{"formula": "Ti2Ba3O7", "sg": "No. 42", "xc": "DFT (PBEsol)", "remark": "doubtful", "hole effective mass m_h* harmonically averaged over directions [m_e]": 1.347}
{"formula": "SnGe4Si7", "sg": "No. 8", "case": "under uniaxial strain of +1.5% in the [010] direction", "xc": "DFT (PBE)", "hole effective mass m_h* harmonically averaged over directions [m_e]": 0.141, "E(ε) − E(0) [meV atom⁻¹]": 2.019, "stress along the uniaxial loading direction (positive for tension) [GPa]": 1.902}
{"formula": "SiO2", "sg": "No. 15", "case": "under uniaxial strain of -0.75% in the [100] direction", "xc": "DFT (PBEsol)", "remark": "doubtful", "hole effective mass m_h* harmonically averaged over directions [m_e]": 2.465}
{"formula": "orthorhombic ZnSiN2", "sg": "Pna21", "xc": "PBE+D3", "hole effective mass m_h* harmonically averaged over directions [m_e]": 1.181}